Computed values

2×1-reconstructed 3C-SiC(001) surface, otherwise fully H-terminated, reaction NH2* → NH2(g) (desorption of a radical) at a surface Si atom, neighbouring Si atom carrying H, lateral cell area 1.52 nm² by r2SCAN+rVV10 (remark: not checked against measurements) -> desorption reaction energy 4.13 eV